DFT results

r2SCAN run on Al3 Cu1 Ni1 Pt1 (P4mm), neutral Al-on-Ni antisite (AlNi), 24-atom cell (remark: doubtful: the result may have an error that comes from the set-up or the analysis) finished: average outward displacement of the defect's nearest neighbors = 0.043 Å
PBEsol run on YScTa2O8 (P2) finished: VRH shear modulus G = 49.74 GPa, VRH Young's modulus = 132.7 GPa, Voigt-Reuss-Hill Poisson ratio ν_VRH = 0.334, longitudinal wave speed c_L in a polycrystal = 5.279 km/s, transverse elastic wave velocity in the polycrystal = 2.638 km/s, Debye characteristic temperature from elastic data = 384.0 K